DFT results

Ba, (0001)-cut slab, approximately 14 Å thick, with Ca on the outermost Ba sites by PBEsol+SOC → E_vac − EF 2.58 eV
Ag5Cu2 in I4/mmm, (110) surface, 10.0 Å film by r²SCAN → E_vac − EF 4.23 eV
ZnPtRhSc(110) surface in F-43m, cubic, 8.8 Å thick layer by vdW-DF2 → E_vac − EF 4.52 eV
Cu4Ni2Sc(101) surface in I4/mmm, tetragonal, 3.7 Å thick layer by r²SCAN → E_vac − EF 4.72 eV
ZnRhCa(010) surface in Pnma, orthorhombic, 6.6 Å thick layer by r2SCAN+SOC → E_vac − EF 3.33 eV
V2NbC(010) surface in Cmcm, orthorhombic, 8.8 Å thick layer by r2SCAN+D3(BJ)-ATM → E_vac − EF 3.94 eV
Ca3Mg4Y2, (0001) film, about 10 Å thick (on the ordered crystal's own axes), with Na for the outermost Ca by PBEsol+SOC → E_vac − EF 2.74 eV
MnCo2Se6 in C2/m, sheet, 1 layer by HISS → E_vac − EF 6.36 eV
ScZrZn2, (010) film, about 14 Å thick ({110} on the underlying cubic axes) by optB88-vdW → E_vac − EF 3.47 eV
Co4WTa(10-10) surface in P-3m1, trigonal, 12.1 Å thick layer by GGA-PBEsol → E_vac − EF 4.42 eV
RuAsTe in P21/c, (001) surface, 5.9 Å film by DFT-LDA → E_vac − EF 5.02 eV
AuNiY(001) surface in P21/c, monoclinic, 3.4 Å thick layer by DFT-LDA → E_vac − EF 3.51 eV
V3PN(110) surface in Cmcm, orthorhombic, 5.9 Å thick layer by HSE → E_vac − EF 3.85 eV
RhPt2Pd8 in C2/m, (001) surface, 11.8 Å film by GGA-PBEsol → E_vac − EF 5.05 eV
Sn2Zn2Eu(100) surface in P4/nmm, tetragonal, 9.1 Å thick layer by HSE (remark: doubtful) → E_vac − EF 3.96 eV
Pd5Fe(010) surface in Cmmm, orthorhombic, 22.9 Å thick layer by r²SCAN → E_vac − EF 4.83 eV
LaTi2Ga4, (100) film, about 14 Å thick (on the ordered crystal's own axes), with Zn for the outermost Ga by GGA-PBEsol → E_vac − EF 4.40 eV
HfTa2Nb2 in R-3m, (10-10) surface, 10.9 Å film by BEEF-vdW → E_vac − EF 3.92 eV
Mo4Ta5(110) surface in I4/mmm, tetragonal, 13.6 Å thick layer by GGA-PBEsol → E_vac − EF 4.76 eV
Co5Ir4(100) surface in I4/mmm, tetragonal, 7.7 Å thick layer by r²SCAN → E_vac − EF 4.63 eV
MgPt3Ga3 in R-3, (10-11) surface, 11.0 Å film by GGA-PBEsol → E_vac − EF 4.64 eV
TiBi2 in Fddd, (010) surface, 10.1 Å film by HSE → E_vac − EF 4.21 eV
CuPt2(0001) surface in P63/mmc, hexagonal, 6.6 Å thick layer by GGA-PBEsol → E_vac − EF 5.92 eV
Ni3PtCo(11-20) surface in R3m, rhombohedral, 7.7 Å thick layer by DFT-LDA → E_vac − EF 4.67 eV
Sc3CP(110) surface in Cmcm, orthorhombic, 10.0 Å thick layer by r2SCAN+D3(BJ) → E_vac − EF 3.41 eV
La3PSe2(010) surface in C2/m, monoclinic, 6.4 Å thick layer by GGA-PBEsol (remark: doubtful) → E_vac − EF 2.72 eV
half-Heusler GaLiSi(110) surface, 10.3 Å thick layer by r²SCAN (remark: doubtful) → E_vac − EF 4.16 eV
AgAuMgBa(11-20) surface in R3m, rhombohedral, 4.7 Å thick layer by GGA-PBEsol → E_vac − EF 3.24 eV
Ni3Rh(111) surface in Pm-3m, cubic, 4.1 Å thick layer by rVV10 → E_vac − EF 5.30 eV
HfScTe4 in P2/m, monoclinic, freestanding sheet, 3-layer stack by HSE12 → E_vac − EF 5.94 eV
InHf2C(11-20) surface in R3m, rhombohedral, 6.6 Å thick layer by r²SCAN → E_vac − EF 3.50 eV
Cu4Ag5(010) surface in Fmm2, orthorhombic, 5.9 Å thick layer by GGA-PBEsol → E_vac − EF 4.49 eV